Crystal & Space group & Case & Theory & Calculated minimum direct band gap [eV] \\
\hline
lithium hexafluorophosphate & R-3, No. 148 & biaxially strained by +1% in the (0001) plane & HSE06@PBE & 10.03 \\